{"formula": "gas-phase dissociation ScCl2(OMe)⁺ → ScCl2 + OCH3⁺ (rearranged)", "xc": "ωB97M-V//ωB97X-D3(BJ)", "remark": "not checked against measurements; unsure, as CCSD(T) disagrees", "dissociation energy (T = 0 K) [eV]": 2.06}
{"formula": "the gas-phase dissociation (CH2SiCl2)2⁺ → C2H3Cl4Si2 (SMILES Cl[Si]1(Cl)[CH][Si](Cl)(Cl)C1) + H⁺", "case": "parent molecule: 1,1,3,3-tetrachloro-1,3-disilacyclobutane", "xc": "ωB97M-V//ωB97X-D3(BJ)", "remark": "not checked against measurements", "dissociation energy (T = 0 K) [eV]": 7.96}
{"formula": "gas-phase elimination of atomic chlorine from TaFCl₄⁺ yielding TaFCl₃⁺", "xc": "ωB97M-V//ωB97X-D3(BJ)", "remark": "not checked against measurements", "dissociation energy (T = 0 K) [eV]": 0.59}
{"formula": "gas-phase dissociation Mo(NtBu)Br⁺ → Mo(NtBu) + Br⁺", "xc": "ωB97M-V//ωB97X-D3(BJ)", "remark": "not checked against measurements; a ground state's spin is unsure", "dissociation energy (T = 0 K) [eV]": 8.76}